Calculated properties

the aqueous cleavage of the Si-Ge bond of SiF3-Ge(GeH3)3 (a cluster model of SiGe) by HF2⁻, 3 further explicit waters, etchant at 1 mol/L, associative path by r²SCAN-D4/SMD//B3LYP-D4 (remark: this method missed its lab check; the change with temperature is unreliable; rough, as its top isn't a saddle; ωB97M-V's barriers for Ge and SiGe are far above those from measured etch rates) => log10 of the per-bond transition state theory rate in s⁻¹ at 80 °C in 1 M etchant 6.9
one extra Sn atom in amorphous SiC:H containing 42% H, Fermi level at mid-gap by DD-PBE0 on r²SCAN geometries (remark: not checked against measurements; the glass is a bond-switching model; no lower charge was tried) => energetically favoured charge state 0.00 e
β2(2×4) GaAs (001) slab with an otherwise bare surface, reaction C(CH3)3* → H* + CH2C(CH3)2(g) (β-hydride elimination; the group's β H atom goes to the Ga atom that bore the alkyl) at a threefold atom at the trench's edge and the dimer atom that it bears (Ga-C(CH3)3 and bare As), 2.55 nm² cell by transition-state theory on r²SCAN+rVV10 (remark: not checked against measurements) => log10 of the rate constant in s⁻¹ at 400 °C 4.8, log10 of the rate constant in s⁻¹ at 550 °C 6.6, log10 of the rate constant in s⁻¹ at 700 °C 7.8
amorphous Al₂O₃ film with Mo(110) top and bottom electrodes and 6.2 × 10¹⁴ cm⁻² of extra oxygen, Mo atom (bonded to 2 O at 2.02 to 2.19 Å and 7 Mo at 2.55 to 3.16 Å; bonded to the added O; in the electrode's outer plane) at interstitial O (1.1 Å outside the electrode's outer plane) in a stack by r²SCAN (remark: one small model of the interface; the stack has a lower, rebuilt form) => Bader partial charge q of molybdenum (ground state) 0.58 e
exchange reaction Ta(C₂H₅)F₄(g) + Zn(C₂H₅)₂(g) → Ta(C₂H₅)₂F₃(g) + Zn(C₂H₅)F(g) by PBE0-D3(BJ)//ωB97X-D3(BJ) (remark: not checked against measurements) => ΔH_rxn at 298 K 58.6 kJ/mol
amorphous ternary oxide containing indium and zinc in a mole ratio of 1 to 2, Zn atom (neighbours O at 1.83, 1.92 and 1.93 Å; nearest metal Zn at 2.78 Å; 2.28 Å from the defect) at an O vacancy (charge +2; the missing O was bonded to 1 In and 3 Zn; nearest metals Zn at 2.3 Å, In at 2.4 Å, Zn at 2.8 Å, Zn at 2.9 Å and Zn at 3.0 Å) by LAK on r²SCAN geometries (remark: such values missed their lab check; a learned potential made the glass) => ⁶⁷Zn NQCC (C_Q) 56.0 MHz, asymmetry parameter of the nuclear quadrupole interaction 0.40
nitrided 4H-SiC/SiO₂ stack with (0001) and (000-1) interfaces, Si atom (bonded to 1 F at 1.60 Å and 3 C at 1.88 Å; bonded to the added F; 0.8 Å into the 4H-SiC from the interface at the Si face (0001) of 4H-SiC) at a Si dangling bond (backed by three C) with added F (charge 0; at the interface at the Si face (0001) of 4H-SiC) in a stack by HSE06 ΔSCF (remark: atoms' shifts narrowly missed their lab check; one small model of the interface; the frozen core made Si's shifts 12% too large in test molecules) => Si 2p core-level shift relative to the same atom in the defect-free structure 0.90 eV
MgF2(110), ligand transfer F* + SiCl4 → Cl* + SiFCl3, which hands Cl to a top Mg atom (originally bonded to 5 F), 1.58 nm² cell by r²SCAN+rVV10 (remark: the ligand ends on another atom) => chlorine-magnesium distance in the product between the atoms that were meant to bond 3.77 Å
the reaction SiBr2CH3* → SiBrCH3* + Br* on Mo(110) by harmonic transition-state theory on r²SCAN+rVV10//rev-vdW-DF2 (remark: the same calculation in rev-vdW-DF2 missed its lab check on barriers; further bonds break past the saddle) => log10 kb (s⁻¹ per site, unit coverages) at 300 °C -8.1
wurtzite ZnO (space group P63mc), Ag on Zn's site next to Si on Zn's site, charge +2, spin 1/2, about C1 symmetry, nucleus: Zn with 4 O at 1.96 to 2.02 Å, 2.95 Å from the atom with the most spin by r²SCAN on HSE06 geometries (remark: the isotropic part lacks core polarization) => isotropic hyperfine coupling constant of ⁶⁷Zn -6.58 MHz, axial hyperfine parameter b(⁶⁷Zn) (where A∥ = a + 2b) -1.22 MHz
B3 (zinc blende) GaN containing 18.8 at.% substitutional Ca (cation-site basis) and 6.25% compensating V_N (N-site basis), stress-free, one quasi-random Ga39Ca9N45 cell by r²SCAN+rVV10 => effective coordination number (ECN) of Ga 3.8, average bond length of Ga 1.941 Å, effective coordination number (ECN) of Ca 3.3, average bond length of Ca 2.265 Å, effective coordination number (ECN) of N 3.5, average bond length of N 1.954 Å
amorphous In-Ga-Zn-O (In:Ga:Zn = 3:1:1), O atom (bonded to 2 In and 1 Ga; 3.52 Å from the defect) at interstitial H (charge -1; as a hydroxyl; nearest metals Zn at 2.3 Å, In at 2.4 Å, In at 2.5 Å, In at 3.0 Å and In at 3.2 Å) by HSE06 on r²SCAN geometries (remark: such values missed their lab check; a learned potential made the glass; it may ionize in a larger cell; metals trap two of the electrons, and in HSE06 such forms are almost never as stable as charge +1) => ¹⁷O quadrupolar coupling constant C_Q 4.87 MHz
the reaction 2 Al(CH3)3(g) + 1/2 [NiCl2]2(g) → Ni(s) + 2 Al(CH3)2Cl(g) + 2 CH3(g) by optB88-vdW//rev-vdW-DF2 (remark: this method missed its lab check, putting depositions too far uphill) => electronic energy change of the reaction, ΔE 0.29 eV, Gibbs free energy change at 200 °C for gaseous reactants and products each at 1 bar -0.74 eV, Gibbs free energy change at 300 °C for gaseous reactants and products each at 1 bar -0.92 eV, Gibbs free energy change at 400 °C for gaseous reactants and products each at 1 bar -1.09 eV
a Ge vacancy near the interface of SiO2 on Si0.75Ge0.25(110) strained to Si, 4.8 Å into the Si0.75Ge0.25 from interface 1, at a site bonded to 1 Ge + 3 Si by r²SCAN (remark: one site in one model; a nearby site is lower; a lower state of another sort isn't counted; the same calculation in HSE06 missed its lab check) => effective correlation energy U_eff at charge state +1 0.06 eV
Mo–O bond cleavage in MoO₂(OH)-OMoO₂OH (a cluster model of MoO₃) by HF together with H₃O⁺ in aqueous solution, 3 further explicit waters, etchant at 1 mol/L, its parts already together, a path on which the metal first binds the new group by PBE0-D3(BJ)/SMD//B3LYP-D4 (remark: this method missed its lab check; no saddle was found, so a constrained structure stands in for it; includes the metal's uptake of water; the metal may hold too few waters; forms with a further bridge, which can be much lower, were left out) => ΔG(TS3, Mo–O cleavage) vs. separated reactants at 25 °C 38.4 kJ/mol
4H-SiC (space group P6₃mc), P_C–Cᵢ center, on the hexagonal site of C, net spin 0 μB at charge +1 and 1 μB at charge 0 by HSE (remark: may be a broken-symmetry spin state; it has rearranged away from the named sites; the carrier moves to other atoms on the way, and a lower barrier may exist; such barriers missed their lab check, and real ones can be far lower) => classical hole capture barrier at charge 0 from the configuration coordinate diagram 1.15 eV, activation barrier for capture of a hole at charge 0, Marcus model 0.42 eV
MgO, Tc_Mg, charge +1, spin 1, about D4h symmetry, nucleus: Tc with 6 O at 2.05 to 2.12 Å, part of the defect and with the most spin by r²SCAN on HSE06 geometries => integrated spin magnetization in the atom's Voronoi volume 1.605 electrons
GeSe glass, reaction Ge-Ge + CH3OH → Ge-OCH3 + H-Ge of one molecule with one Ge-Ge bond, at one 2.6 Å bond picked as typical, with the attacked Ge bonded to 3 Se and 1 Ge, and the leaving Ge to 2 Se and 1 Ge at angles of 94° and 103° to the bond by PBE0-D3(BJ) on r²SCAN+rVV10 geometries (remark: a learned potential made the glass) => computed Eg(Γ) before the molecule arrives 1.92 eV, computed zone-centre energy gap of the cell before the neighbouring molecule reacts 1.94 eV
gaseous TiF4(CO), name: carbonyltetrafluorotitanium by ωB97M-V//ωB97X-D3(BJ) => change in anion energy upon optimization from the neutral structure to loosely bound fragments -1.00 eV
CH₃CH₂I(ad) → CH₂CH₂I(ad) + H(ad) on EtCp/Rh(111) (EtCp precoverage 1.9 × 10¹⁴ cm⁻²), 1.57 nm² cell by rev-vdW-DF2 (remark: this method missed its lab check on clean surfaces' barriers; the barrier may be too high, as the path starts above the reactants' lowest state; only an estimate, as no saddle converged; a reactant or product has no intact minimum; further bonds break past the saddle) => activation energy from the adsorbed reactant 0.99 eV
gas-phase dissociation Ti(CH2tBu)Cl3 → Ti(CH2tBu)Cl2 + Cl by B2GP-PLYP-D3(BJ)//ωB97X-D3(BJ) (remark: not checked against measurements) => BDE at 0 K 4.38 eV
TiSi₂ (space group Fddd), suspended (111)-oriented film, 1.24 nm in thickness,, with a the shortest axis and c the longest, 20 atomic layers, both faces Si-terminated and cut 0.28 Å above the next Si layer, with 4.4 O atoms/nm² adsorbed in an ordered layer on the top face by r²SCAN (remark: partly reconstructed from the ideal cut) => relaxed d_1,2 (top layer = 1) 0.108 Å, relaxed d_2,3 (top layer = 1) 1.058 Å, relaxed d_3,4 (top layer = 1) 0.302 Å
monoclinic HfO2(001) on amorphous SiO2, O atom (bonded to 1 H at 0.98 Å, 1 Si at 1.68 Å and 1 Hf at 2.33 Å; bonded to the added H; 1.5 Å into the amorphous SiO2 from the interface) at an O vacancy with added 2 H (charge +4; 0.1 Å into the amorphous SiO2 from the interface) in a stack by PBEsol ΔSCF on HSE06 geometries (remark: atoms' shifts narrowly missed their lab check; one small model of the interface; the passivant doesn't stay bonded at the defect) => O 1s core-level shift relative to the same atom in the defect-free structure 3.86 eV, initial-state term of ΔEB(O 1s) relative to the same atom in the defect-free model 3.19 eV, O 1s chemical shift due to final-state effects, relative to the same atom in the defect-free system 0.67 eV
ZnTe (space group F4̄3m), undissociated screw dislocation with interstitial Na at its core,, Burgers vector 1/2⟨110⟩, line along ⟨110⟩, lowest core structure found, one defect per 17.3 Å of line by r²SCAN (remark: this method missed its lab check in Si; the core shifts or is rebuilt, so it depends on the defects' spacing) => Eb to the dislocation (Eb > 0 attractive), EF − E_VBM = 0.12 eV 0.76 eV, Eb to the dislocation (Eb > 0 attractive), EF − E_VBM = 1.45 eV 1.36 eV